When Mo(N(CH3)2)4 adsorbed on Mo(321) precovered with 6.6 CO per nm² (1.67 nm² cell) is calculated with optB88-vdW//rev-vdW-DF2 (remark: the same calculation in rev-vdW-DF2 missed its lab check on clean surfaces; the layer rearranges into a higher form than its reference, and a lower one may exist; an adsorbed state may be short-lived), the ΔΔE_ads vs. clean surface (positive = weaker binding) is 1.11 eV.